crystal, space group, system, method, remark, result
"OH-terminated α-quartz SiO2(0001) (geminal silanols, 9.7 OH/nm²)", -, "etch step (*O)2SiF2 + HCl(g) + H2O(g) → (*O)SiClF2 + *OH + H2O(g) (HCl breaking the Si-O back bond, with H2O as the proton's relay), lateral cell size: 1.44 nm²", HSE06-D3(BJ)//r²SCAN+rVV10 with a CCSD(T) cluster correction, not checked against measurements; a better way to the gas may need less, energy required to desorb the volatile reaction product 0.54 eV
MoBr4 adsorbed on Mo/Si-terminated tetragonal MoSi2(110), -, -, r²SCAN+rVV10//rev-vdW-DF2, the same calculation in rev-vdW-DF2 missed its lab check, adsorbate binding energy (negative = attractive) -5.47 eV; formation energy w.r.t. Mo(s) + HBr(g) + H2(g) -6.70 eV
β-Si3N4(0001) substrate with reactive-site densities of 6.0 NH2/nm² and 6.0 NH/nm², -, "reaction N-MoF5* + N2H4 → N-MoF4(NHNH2)* + HF (co-reactant's ligand exchange; following N-H* + MoF6 → N-MoF5* + HF; the grafted Mo is bonded to one N of the surface; one surface proton has also moved), 1.50 nm² simulation cell", rev-vdW-DF2//r²SCAN+rVV10, not checked against measurements, "adsorption energy prior to reaction, negative for binding -0.61 eV; overall reaction energy, from separated reactants to separated products 0.06 eV; reaction energy for the lowest-energy site found, between separated reactants and separated products 0.03 eV; reaction energy from separated reactants to adsorbed products, before desorption -0.60 eV; E_des (product) 0.66 eV"
gas-phase dissociative electron attachment e⁻ + Ru(allyl)(cod) → Ru(allyl)⁻ + cod, -, "cod: 1,5-cyclooctadiene", B2GP-PLYP-D3(BJ)//ωB97X-D3(BJ), not checked against measurements; a ground state's spin is unsure; lacks the spin-orbit correction, reaction threshold energy from thermochemistry at 0 K 2.98 eV
bare Ru(0001) surface, -, "tricarbonyl(2,3-dimethylbutadiene)ruthenium adsorbed on a full inhibitor layer of trimethoxy(propyl)silane (bound by Si(nPr)(OMe)3 → SiC6H15O3* + ½ H2; 1.9 per nm²), 1.57 nm² periodic slab model", transition-state theory on optB88-vdW//r²SCAN+rVV10, not checked against measurements; with estimated vibrations, log10 of the molecular desorption rate constant in s⁻¹ at 150 °C 11.8
Al-terminated Al3Ti(110) with an adlayer of I atoms, -, periodic surface cell of 1.4 square nanometres, optB88-vdW//rev-vdW-DF2, not checked against measurements, "E_f per adsorbate at 5.7 nm⁻² (average, referenced to I2(g)) -1.54 eV; E_f per adsorbate at 6.4 nm⁻² (average, referenced to I2(g)) -1.48 eV"
oxygen vacancy near the Si4O5N2/Si(001) interface, -, "0.6 Å into the Si from interface 2, at a site bonded to 2 Si, Fermi level at the VBM of Si, against O2 molecules", r²SCAN, one site in one model; a nearby site is lower; a lower state of another sort isn't counted; not checked against measurements, "ΔEf, charge state 0 4.25 eV"
L12 ScAl3, Pm-3m, V_{Sc}, RPBE, not checked against measurements, triply degenerate eigenvalue of the elastic dipole tensor (> 0 for dilatation of the crystal) -3.4 eV
amorphous In-Ga-Zn-O (In:Ga:Zn = 1:1:2), -, "H atom (neighbours Ga at 1.61 Å (which has 3 O), Zn at 1.84 Å (4 O), Zn at 2.18 Å (4 O); nearest O at 2.39 and 2.49 Å) at an O vacancy holding one H (charge -1; as H on metal; the missing O was bonded to 1 Ga and 2 Zn; nearest metals Zn at 1.6 Å, Zn at 1.9 Å, Ga at 2.0 Å, Zn at 2.9 Å and Ga at 3.3 Å)", HSE06 on r²SCAN geometries, "such values missed their lab check, which had only other elements; a learned potential made the glass; it may ionize in a larger cell; metals trap two of the electrons, and in HSE06 such forms are almost never as stable as charge +1", quadrupolar coupling C_Q(²H) 0.067 MHz; η (EFG) 0.43
gaseous MnMe(CO)2, -, name: dicarbonyl(methyl)manganese, PBE0-D3(BJ)//ωB97X-D3(BJ), not checked against measurements, vertical ionisation energy (VIE) 7.08 eV; IE_ad 6.63 eV; vertical electron affinity (VEA) 0.99 eV; adiabatic EA 1.37 eV; first VDE of the corresponding monoanion 1.81 eV
amorphous InGaZnO4 of low density (4.75 g/cm³), -, "O atom (neighbours In at 2.07 Å (which has 5 O), In at 2.18 Å (4 O), In at 2.25 Å (5 O), In at 2.44 Å (6 O); 3.7 Å from the defect) at interstitial H (charge -1; as H on metal; nearest metals In at 1.7 Å, Zn at 3.2 Å, Ga at 3.4 Å, Ga at 3.7 Å and Zn at 3.8 Å)", HSE06 ΔSCF on r²SCAN geometries, "not checked against measurements; a learned potential made the glass; usually not the lowest form at this charge; without the cell's charged background, about 0.2 eV higher per unit of positive charge", oxygen 1s core-level binding energy minus its mean value in the film without defects -0.54 eV
Rh_2 adsorbed on pristine β-Mo2N(001), -, -, GGA-PBEsol, "the same calculation in r2SCAN+rVV10 missed its lab check; reactions weren't searched for, so a lower one may exist", ΔE (surface-bond-breaking vs lowest-energy intact configuration) -1.02 eV
hexagonal TaN, P-6m2, "migration of the boron interstitial, at rest B takes a site of N and pushes that atom out, in the fastest direction, within the (001) plane, under 1 bar each of B2H6 and H2, as if the solution stayed dilute and no compound formed", r²SCAN+rVV10 + harmonic transition-state theory on rescaled r²SCAN geometries and vibrations, not checked against measurements; reaching this path from the most stable site may cost more, common logarithm of the permeability coefficient in atoms per metre per second at 100 °C -53.8; common logarithm of the permeability coefficient in atoms per metre per second at 400 °C -17.5; common logarithm of the permeability coefficient in atoms per metre per second at 800 °C -0.5
a free-standing (001) film of 7 cation layers cut from rutile (P42/mnm) SnO2, -, bare, one-shot HSE06 on r²SCAN+rVV10 orbitals and geometries, this method missed its lab check; the k-mesh can miss a band edge, bulk-referenced ionization potential (average of the two surfaces) 7.52 eV
pyridine adsorbed on a free monolayer of WSe2, -, "not dissociated, surface concentration 0.66E14 cm-2", r²SCAN+rVV10, -, net QTAIM charge of the adsorbate 0.00 e; change in vacuum level on adsorption -0.12 eV
"hydroxylated monoclinic ZrO2(-111), with 4.5 bridging OH per nm²", -, "N atom (in C6H4N3; bonded to N and C, and to Zr of the surface) of reacted benzotriazole (split into C6H4N3 (on Zr) and H (on O)), coverage 0.75 per nm²", r²SCAN+rVV10, other products may be lower, r(N-N) 1.34 Å; d(N–C) 1.35 Å; adsorbate–surface N–Zr bond length 2.38 Å; height relative to the topmost heavy atom of the surface before adsorption 0.7 Å
zinc-blende InP, F-43m, "Al on In's site, neutral", HSE06 (partly with r²SCAN force constants) + T-matrix and Boltzmann transport, the same calculation in r2SCAN missed its lab check, defect density threshold for 10% suppression of κph at T = 300 K 7.6e+18 per cm³; defect density threshold for 50% suppression of κph at T = 300 K 1.1e+20 per cm³
a Zn vacancy with added H near the interface of amorphous Al2O3 on amorphous InGaZn4O7, -, 2.4 Å into the amorphous InGaZn4O7 from interface 1, HSE, one site in one model, "net spin polarization N↑ − N↓ in charge state 0 1 μ_B; d(H–O), shortest bond of the H atom, q = 0 0.966 Å; q_IAO(H), charge state 0 0.39 e; largest atomic Hirshfeld spin population, on O, charge state 0 0.84 μ_B"
reaction NH2* + NH* → NH3* + N* on N/Ti-terminated TiN(100), -, -, rev-vdW-DF2, not checked against measurements, ΔrE for separately adsorbed species 0.68 eV
gaseous PS2, -, name: phosphorus disulfide, ωB97M-V//ωB97X-D3(BJ), -, energy of the relaxed anion relative to the anion at the neutral geometry -0.48 eV
amorphous In-Ga-Zn-O (In:Ga:Zn = 3:1:2), -, "O atom (bonded to 3 In and 1 Zn at 1.95 to 2.31 Å), sample 5, generated by quenching, no defect introduced", LAK on r²SCAN geometries, such values missed their lab check; a learned potential made the glass, C_Q(¹⁷O) 2.14 MHz
a-InGaO (In:Ga = 1:1), -, "In atom (neighbours O at 2.08, 2.10, 2.20, 2.21, 2.24 and 2.35 Å; nearest metal In at 3.15 Å; 4.95 Å from the defect) at an O vacancy (charge +1; the missing O was bonded to 3 Ga; nearest metals Ga at 1.9 Å, Ga at 2.2 Å, Ga at 2.2 Å, Ga at 3.3 Å and In at 3.3 Å)", LAK on r²SCAN geometries, not checked against measurements; a learned potential made the glass; it may ionize in a larger cell; the isotropic part lacks core polarization; this form is never the stable one in HSE06, ¹¹⁵In Fermi contact hyperfine coupling 121 MHz; A_min(¹¹⁵In) (hyperfine principal value of smallest magnitude) 117 MHz; principal hyperfine parameter Aii of ¹¹⁵In (second largest in magnitude) 118 MHz; ¹¹⁵In HFCC (largest-magnitude principal component) 128 MHz
isolated neutral K–Tl atom pair, -, "lowest electronic state found, interaction energy divided by the bare nuclear Coulomb repulsion", scalar-relativistic r²SCAN, "not checked against measurements; lacks spin-orbit coupling, which matters here", screening function χ at an internuclear separation of 2.8 Å -1.63e-05; screening function χ at an internuclear separation of 3 Å -5.64e-05
Cu2O(100) with 5.6×10¹⁴ cm⁻² bridging OH (copper native oxide model), -, "reaction O-H* + HfCpCl3 → O-HfCl3* + CpH (HfCpCl3 = trichloro(cyclopentadienyl)hafnium), 1.43 nm² periodic slab model", r²SCAN+rVV10, -, dTS(H–C) of the bond formed in the reaction 1.35 Å; dTS(Hf–O) of the bond formed in the reaction 2.07 Å; O–H separation at the saddle point for the bond that breaks 1.31 Å; lower bound on the saddle-point imaginary frequency 1088 cm-1
isolated neutral Li–Co atom pair, -, "lowest potential curve found, separated-atom asymptote set to zero", scalar-relativistic PBE0, not checked against measurements, interaction potential at an internuclear distance of 0.7 Å 59.74 eV; interaction potential at an internuclear distance of 0.8 Å 34.85 eV; interaction potential at an internuclear distance of 0.9 Å 20.80 eV; interaction potential at an internuclear distance of 1 Å 12.80 eV; interaction potential at an internuclear distance of 1.1 Å 8.011 eV; interaction potential at an internuclear distance of 1.2 Å 5.192 eV
(111)-oriented bixbyite Y2O3 with a clean surface, -, "reaction Y* + Hhfac(g) → Y(hfac)* + H* (on O) at a top Y atom (originally bonded to 5 O), in-plane supercell area: 1.94 nm2", rev-vdW-DF2//r²SCAN+rVV10, not checked against measurements; a state may be metastable, ΔE of ligand uptake -3.17 eV
wurtzite GaN, P63mc, "vacancy of Ga next to interstitial H, charge 0, spin 1, about Cs symmetry, nucleus: Ga with 4 N at 1.89 to 1.98 Å, 4.7 Å from the atom with the most spin", HSE, -, e²qQ/h for ⁶⁹Ga -20.6 MHz; quadrupole asymmetry parameter 0.13; spin density integrated over the atom's Voronoi cell 0.001 electrons; s contribution to the site's PAW-sphere spin magnetisation -0.001 electrons; atomic d spin population ρd (PAW sphere) 0.002 electrons
tetragonal Ru2LaGe2, I4/mmm, cell and coordinates from the r²SCAN meta-GGA, HSE06 + Boltzmann transport with a constant relaxation time, the same calculation in r2SCAN missed its lab check on Hall coefficients for a constant mean free path; so anisotropic that a polycrystal's value can lie far from the mean, "ordinary Hall effect (OHE) coefficient in a weak a-axis magnetic field at 295 K (negative for electrons) 4.18 ×10⁻¹⁰ m³/C; initial slope dρ_H/dB of the ordinary Hall resistivity at 295 K for B ∥ c (negative if electron-like) 1.98 ×10⁻¹⁰ m³/C; ordinary Hall effect (OHE) coefficient averaged over orientations at 295 K (weak field, negative for electrons) 3.44 ×10⁻¹⁰ m³/C"
non-crystalline Al2O3 with 7.2 surface OH groups per square nanometer, -, "reaction Mo(CO)6 → Mo(CO)5* + CO at a full inhibitor layer of 1-octanethiol (bound by OctSH + OH* → C8H17S* + H2O; 4.5 per nm²), 1.11 nm² periodic slab model", optB88-vdW//r²SCAN+rVV10, "not checked against measurements; from a constrained structure, not a true saddle; one patch of a glass that a learned potential made; the slab has a lower form", TS energy relative to separated reactants 4.05 eV; energy barrier with respect to the adsorbed state 4.66 eV
gaseous InCl(NH2)2, -, name: diamidochloroindium, CCSD(T)//ωB97X-D3(BJ), not checked against measurements, vertical ionisation energy (VIE) 9.63 eV; IE_ad 8.97 eV; vertical electron affinity (VEA) 0.23 eV; adiabatic EA 1.10 eV; first VDE of the corresponding monoanion 2.20 eV
diamond cubic Si, -, "O_{Si}, charge 0, C2v symmetry, local vibrational mode: the 2nd highest of 2, mostly of atoms other than the defect's O", r²SCAN, -, kinetic energy fraction of the mode localized on the larger contributor of the 2 Si neighbors at 1.69 Å from the defect O 0.40; lower of the kinetic energy distribution (KED) fractions for the 2 silicon atoms 1.69 Å from the defect's oxygen 0.40; proportion of the vibrational mode's kinetic energy localised on the oxygen of the defect 0.09
gas-phase dissociative electron attachment e⁻ + AlMe2(OH2) → AlMe(OH2) + CH3⁻, -, -, CCSD(T)//ωB97X-D3(BJ), not checked against measurements, reaction threshold energy from thermochemistry at 0 K 2.02 eV